Calculated properties

compound, space group, system, functional, remark, result
F/AlN(0001) at θ = 0.75 F per surface Al, -, "surface Al atom (bonded to F and 3 N; 1.7 Å below the adsorbate-free surface's top heavy atom) beside intact adsorbed AlMe2Cl, surface coverage 1.00 nm⁻²", r2SCAN+rVV10, "the slab has an unscreened polarization field; at best metastable, as a reacted form is lower; a bond of the surface opens", bond length Al-F 1.66 Å; shortest bond length Al-N 1.90 Å; longest bond length Al-N 1.92 Å
c-BN, -, "defect pair of the H interstitial and the H interstitial (Hᵢ–Hᵢ), charge state +1, total spin 1/2, approximate point group C3v", r2SCAN on HSE06 geometries, this charge is never the stable one, net spin on all the B atoms 0.26 electrons; net spin on all the H atoms 0.34 electrons; net spin on all the N atoms 0.41 electrons
InP, F-43m, "recoiling P atom, bonded to 4 In, 144-atom cell at 0 K, kicked along [-0.08 -1 -0.75], 33° from pointing at a bonded neighbour, on a line that passes 0.7 Å from the P atom 4.1 Å ahead", r2SCAN molecular dynamics, -, greatest kinetic energy of any other atom (after a recoil of 6.91 eV) 1.3 eV; greatest kinetic energy of any other atom (after a recoil of 8.29 eV) 1.5 eV; greatest kinetic energy of any other atom (after a recoil of 9.95 eV) 1.8 eV; greatest kinetic energy of any other atom (after a recoil of 11.9 eV) 2.1 eV; greatest kinetic energy of any other atom (after a recoil of 14.3 eV) 2.3 eV; greatest kinetic energy of any other atom (after a recoil of 15.7 eV) 2.5 eV
corundum (Al₂O₃), -, "defect pair of a substitutional Ge impurity at the Al site and a substitutional Hf impurity at the Al site (Ge_Al–Hf_Al), charge +1, spin 1/2, about C3 symmetry, nucleus: O with 2 Al at 1.83 Å and 1 Hf at 2.06 Å, 2.34 Å from the atom with the most spin, mean of 3 alike", r2SCAN on HSE06 geometries, this charge is never the stable one; in a test radical the isotropic part was over 25% off the all-electron value, isotropic ¹⁷O hyperfine coupling a -81.4 MHz; axial ¹⁷O hyperfine coupling b (A∥ = a + 2b) -18.5 MHz
amorphous InZnO_x (In/Zn = 5/1), -, "O atom (bonded to 3 In; 3.59 Å from the defect) at interstitial H (charge +1; as a hydroxyl; nearest metals Zn at 2.5 Å, Zn at 2.5 Å, In at 2.7 Å, In at 2.7 Å and In at 2.8 Å)", HSE06 on r2SCAN geometries, such values missed their lab check; a learned potential made the glass, quadrupole coupling C_Q of ¹⁷O 5.56 MHz
"aminated monoclinic HfO₂(001) slab with 3.8 NH₂ and 3.8 OH per nm², both in bridge sites", -, "O atom (bonded to H and C, and to Hf of the surface; accepting an H bond from N, donating an H bond to O) of intact adsorbed EtOH, surface coverage 0.95 nm⁻²", PBEsol ΔSCF on r2SCAN+rVV10 geometries, "not checked against measurements; the surface is metastable, as it has a lower form", core-level O 1s binding-energy shift (relative to O bonded to H and C in gaseous EtOH) -0.91 eV
"second transition state in the aqueous cleavage of the Si-C bond of SiF3-CH2Cl (a cluster model of a low-k film, as made or after a plasma) by HF", -, "3 further explicit waters, etchant at 1 mol/L, associative path; at this point: Si-C breaks and H transfer", B3LYP-D4/C-PCM, -, Si-C distance (bond to the leaving group) 2.360 Å; magnitude of the imaginary frequency 1251 cm-1
polar o-Hf₀.₅Zr₀.₅O₂ with 6.25% of the cations replaced by Ag and 4.69% of the O sites left vacant as compensation, -, "no applied stress, one SQS realization with cell contents Hf₁₅Zr₁₅Ag₂O₆₁", LDA, not checked against measurements, mean optical permittivity 5.34
initially unpassivated palladium (100) surface with chlorine adsorbed to an areal density of 6.6 atoms/nm², -, "reaction HCl(g) → Cl(surface) + 1/2 H2(g), 1.21 nm^2 surface supercell", r2SCAN+rVV10, this method missed its lab check; its electronic state is in doubt; r2SCAN+rVV10's magnetism here may be an artefact, mean reaction energy (from zero up to this coverage) -1.15 eV
adsorbate-free β-Ga₂O₃(010), -, "N atom (bonded to 2 C and Hf, and to Ga of the surface; N-C 1.47 to 1.48 Å, N-Hf 2.52 Å, N-surface Ga 1.94 Å; one of 2 alike) of intact adsorbed Hf(NMe2)4, surface coverage 0.73 nm⁻²", r2SCAN on r2SCAN+rVV10 geometries, "the surface is metastable, as it has a lower form; partly dissociated, with a bond stretched by over 18%; a bond of the surface opens", "Bader charge of N (ground state) -1.26 e; Bader charge of N (with the core hole, counting its charge) -1.19 e; adsorbate's gain of Bader electrons with the core hole (which overstates the charge transfer) 0.28; range of the initial-state N 1s shifts over the like atoms (highest less lowest) 0.06 eV"
cleavage by aqueous HF₂⁻ of the P–O bond in the PSG cluster model PO(OH)₂-OPO(OH)₂, -, "3 added explicit waters, c(etchant) = 1 mol/L, along the associative path", ωB97M-V/SMD//B3LYP-D4, this method missed its lab check, "log10 of the Eyring rate per bond in s⁻¹ (25 °C, 1 mol/L of etchant) -2.7"
"Be-doped 4H-SiC (P6₃mc, 1.3×10²¹ cm⁻³, 2.78% of Si sites substituted)", -, "uncharged dopants in a regular array, each on a hexagonal site next to 4 carbon atoms, r2SCAN lattice as before doping, 3m symmetry at the dopant, SOC ignored", TASK on r2SCAN geometries, "the same calculation in HSE06 missed its lab check; another form is close in energy, and other methods may prefer it", calculated change in the band gap on doping (between the host-like band edges) -0.166 eV
"initially unpassivated silicon (111), 2×2 adatom model with rest atoms, after adsorbing 11.7 fluorine atoms per nm²", -, 1.53 nm^2 surface supercell, RPBE//r2SCAN+rVV10, "a rebuilt layer, which a real surface needn't reach; r2SCAN+rVV10 missed its lab check on level shifts", shift of the vacuum level from the unmodified surface (against the potential deep in the slab) 1.55 eV
gaseous InH2(NMe3), -, name: dihydrido(trimethylamine)indium, G0W0@ωB97X-D3(BJ)//ωB97X-D3(BJ), not checked against measurements, "binding energy of occupied level 1 (counted from the highest, with levels of like energy grouped) 6.5 eV; binding energy of occupied level 2 (counted from the highest, with levels of like energy grouped) 9.3 eV; binding energy of occupied level 3 (counted from the highest, with levels of like energy grouped) 9.8 eV; binding energy of occupied level 4 (counted from the highest, with levels of like energy grouped) 10.1 eV; binding energy of occupied level 5 (counted from the highest, with levels of like energy grouped) 12.6 eV; binding energy of occupied level 6 (counted from the highest, with levels of like energy grouped) 13.1 eV"
zinc-blende GeSi, -, "substitutional O impurity at the Ge site (O_Ge), ordered model, defect charge -1, 1 unpaired electron, O moved off site as if an interstitial adjacent to a vacancy, carriers not scattering phonons, 1·10²⁰ defects/cm³", HSE06 (partly with r2SCAN force constants) + T-matrix and Boltzmann transport, "the same calculation in r2SCAN missed its lab check on dopants that give free carriers; leaves out scattering by the defect's spin or reorientation; from a small supercell, whose images affect the defect strongly; the real, disordered material conducts heat much less well", lattice thermal conductivity at 200 K 46.1 W/(m K); lattice thermal conductivity at 400 K 28.2 W/(m K); lattice thermal conductivity at 600 K 22.0 W/(m K)
reaction Rh(MeCp)(chd)* → Rh(cyclo[CH2CHCHCHCHCH])(MeCp)* + H* on Rh(211) precovered with 7.9 NH per nm², -, "1.78 nm² cell, chd: 1,3-cyclohexadiene", optB88-vdW//rev-vdW-DF2, "the same calculation in rev-vdW-DF2 missed its lab check on clean surfaces' barriers; the barrier may be too low, as DFT didn't follow the whole path; it binds differently on the clean surface; the clean surface's value is doubtful", "energy of the transition state less that on the clean surface, both relative to the gas 3.89 eV"
interstitial H near the interface of SiO2 on Si0.75Ge0.25(110) strained to Si, -, "4.3 Å into the amorphous SiO2 from interface 1, bonded to 1 Si at charge +1, bonded to 1 Si at charge -1, Fermi level at the VBM of Si0.75Ge0.25, against H2 molecules", HSE06, one site in one model; not checked against measurements, formation energy (charge 0) 2.33 eV
amorphous Si₃N₄ surface bearing 4.3 fluorine atoms and 4.3 NH groups per square nanometer, -, "etch step (*N)SiF3 + CH3F(g) → *N(CH3) + SiF4(g) (CH3F breaking the last Si-N back bond; once the site has reacted with 2 HF), Si site with initial Si-F bond lengths of 1.57, 1.58 and 1.58 Å and Si-N of 1.67 Å, cleavage of the 1.67 Å bond, 1.16 nm² surface cell", transition-state theory on RPBE//r2SCAN+rVV10, "r2SCAN+rVV10 missed its lab check on barriers; its edge-sharing tetrahedra may be unusually reactive; one patch of a glass that a learned potential made; one site of one small amorphous model; the surface is metastable, as it has a lower form", "log10 of the rate of crossing the barrier in s⁻¹ (from the gas at 1 Torr, per free site, 25 °C) -49.1; log10 of the rate of crossing the barrier in s⁻¹ (from the gas at 1 Torr, per free site, 250 °C) -27.5; log10 of the rate of crossing the barrier in s⁻¹ (from the gas at 1 Torr, per free site, 600 °C) -15.7"
amorphous GaZnO_x (Ga/Zn = 1/1), -, "Ga atom (bonded to 4 O; 3.56 Å from the defect) at an O vacancy holding two H (charge +2; as one H on metal and a hydroxyl; the missing O was bonded to 2 Ga and 1 Zn; nearest metals Ga at 1.9 Å, Ga at 1.9 Å, Ga at 3.5 Å, Zn at 3.8 Å and Ga at 3.8 Å)", r2SCAN, "not checked against measurements; a learned potential made the glass; includes a lasting rearrangement of the glass; without the cell's charged background, about 0.2 eV higher per unit of positive charge; with the core hole its sign may differ", initial-state Ga 1s binding-energy shift (relative to its element's mean in the defect-free film) 0.20 eV; initial-state Ga 1s binding-energy shift (relative to the same atom without the defect) 0.08 eV
cleavage of one Br atom from adsorbed SiBrCl₂ to form SiCl₂* and Br* on the Sc/Si termination of ScSi(010) (axes chosen so that c < a < b), -, -, r2SCAN+rVV10//rev-vdW-DF2, not checked against measurements, reaction energy (each species adsorbed separately) -1.29 eV
InGaZnO₄ in the amorphous state, -, "O atom (bonded to 2 In and 2 Zn; 2.74 Å from the defect) at an O vacancy holding one H (charge -1; as H on metal; the missing O was bonded to 3 In and 1 Zn; nearest metals In at 1.7 Å, Zn at 1.7 Å, In at 2.1 Å, In at 2.5 Å and Ga at 3.6 Å)", HSE06 on r2SCAN geometries, "such values missed their lab check; a learned potential made the glass; it may ionize in a larger cell; metals trap two of the electrons, and in HSE06 such forms are almost never as stable as charge +1", quadrupole coupling C_Q of ¹⁷O 3.55 MHz
Ti₂N, #136, "substitutional Hf impurity at the Ti site (Hf_Ti), rich limits from the elemental reference phases or the onset of spontaneous vacancy formation, neglecting secondary compound phases", PBEsol on r2SCAN geometries, not checked against measurements, "solution energy (Ti-rich, Hf from bulk Hf) 0.49 eV; solution energy (N-rich, Hf from bulk Hf) -1.72 eV"
bilayer of ZrSSe (Se-Zr-S from the bottom) on GaSe sliding from AbbA BaC to AbbA CbA stacking, -, "stacking written from the bottom layer up, anion sites capitalized, lattice mismatch fully accommodated by strain", r2SCAN+rVV10, not checked against measurements; the shear stress is rough, peak interlayer shear stress (out of AbbA CbA stacking) 362 MPa
polar Pca2_1 Hf₀.₅Zr₀.₅O₂(001) slab between the Ta faces of two TaC(111) electrodes shorted together, -, "8 cation planes thick, ordered alloy, rock-salt TaC strained to fit the film, abrupt single-domain model, polarization counted from cubic fluorite, polarized from bottom to top, with one O moved from the film's outermost layer into the electrode at the top interface, one per 79 Å², neutral cell", r2SCAN+rVV10, not checked against measurements; an electrode reconstructed; the defect may be spread over several sites, number of electrons that the defect gives the bottom electrode's own atoms (Bader) 0.10; number of electrons that the defect gives the top electrode's own atoms (Bader) -0.26; Bader charge of the moved O -1.38 e; depth of the moved O past the electrode's first metal plane 1.32 Å
O vacancy in the vicinity of the a-SiO₂/a-La₂O₃ interface, -, "within a-La₂O₃, 4.9 Å beyond interface 2, first shell of 4 La", HSE06, one site in one model; this method missed its lab check, isotropic La-139 hyperfine coupling of the atom with the most spin (charge state +1) 443.7 MHz
amorphous phase of In-Ga-Zn-O with 2:3:1 cation stoichiometry, -, "O atom (of a hydroxyl; neighbours Zn at 2.08 Å (which has 5 O), In at 2.23 Å (6 O), In at 2.28 Å (7 O); H at 0.973 Å; 0.97 Å from the defect) at interstitial H (charge +1; as a hydroxyl; nearest metals Zn at 2.5 Å, In at 2.7 Å, Zn at 2.7 Å, In at 2.8 Å and Ga at 3.1 Å)", r2SCAN ΔSCF, "a learned potential made the glass; includes a lasting rearrangement of the glass; without the cell's charged background, about 0.2 eV higher per unit of positive charge", core-level O 1s binding-energy shift (relative to its element's mean in the defect-free film) 1.00 eV
a bilayer of GaSe-type Ga2SeTe (Se-Ga-Ga-Te from the bottom) on SnSe2 in AbC BaaB stacking, -, "sites lettered from the bottom, anions in capitals, strained to a common lattice", r2SCAN+rVV10, not checked against measurements, calculated band gap 0.18 eV
bixbyite In₂O₃, #206, "defect pair of a substitutional Mo impurity at the In site and an O self-interstitial (Mo_In–Oᵢ), defect charge 0, S = 1/2, In position (6 × O, d_avg = 2.19 Å), ~C1 point symmetry", r2SCAN on HSE06 geometries, -, net spin on all the In atoms 0.05 electrons; net spin on all the Mo atoms 0.81 electrons; net spin on all the O atoms 0.14 electrons
amorphous InGaO_x (In/Ga = 1/2), -, "O atom (bonded to 3 Ga at 1.81 to 2.10 Å), pristine structure from quench run 7", LAK on r2SCAN geometries, such values missed their lab check; a learned potential made the glass, quadrupole coupling C_Q of ¹⁷O 5.22 MHz
dissociation of adsorbed Al(CH₃CH(CH₂)CH₃)2(Cp) into adsorbed Al(CH₃CH(CH₂)CH₃)2 and adsorbed Cp on Al/Ir-terminated IrAl(110), -, -, RPBE//rev-vdW-DF2, "an adsorbate's ring lies on the surface, and has nearly left its metal", activation barrier from the adsorbed reactant 0.42 eV
ZrN, Fm-3m, "dissolved V, rich limits set by the pure elements or spontaneous vacancies, ignoring other compounds", r2SCAN, not checked against measurements, "equilibrium activation energy of diffusion as an interstitial, from its most stable site (Zr-rich) 7.37 eV; equilibrium activation energy of diffusion as an interstitial, from its most stable site (N-rich) 9.58 eV"
amorphous InGaO_x (In/Ga = 1/1), -, "O atom (bonded to 1 In and 2 Ga at 1.90 to 2.13 Å), pristine structure from quench run 8", LAK on r2SCAN geometries, such values missed their lab check; a learned potential made the glass, quadrupole coupling C_Q of ¹⁷O 4.00 MHz